At the r2SCAN on HSE06 geometries level, a ruthenium dopant on an indium site (RuIn) in c-In$_{2}$O$_{3}$ (charge +2, spin 3/2, on the In site with 6 O at a mean 2.18 Å, about S6 symmetry, nucleus: In with 6 O at 2.17 to 2.23 Å, 5.08 Å from the atom with the most spin, mean of 6 alike) (remark: the isotropic part lacks core polarization) shows an isotropic ¹¹⁵In hyperfine coupling a of -2.09 MHz and an axial ¹¹⁵In hyperfine coupling b (A∥ = a + 2b) of 0.10 MHz.
According to r2SCAN on HSE06 geometries, the gallium-oxygen pair (Ga$_\text{Zn}$–O$_\text{i}$) in InGaZnO$_{4}$ [P2/m, monoclinic] (Ga and Zn ordered in rows, charge 0, spin 1/2, about C1 symmetry, nucleus: In with 6 O at 2.15 to 2.23 Å, 3.49 Å from the atom with the most spin) (remark: this charge is never the stable one; the isotropic part lacks core polarization) has an isotropic ¹¹⁵In hyperfine coupling a of 2.59 MHz and an axial ¹¹⁵In hyperfine coupling b (A∥ = a + 2b) of 0.35 MHz.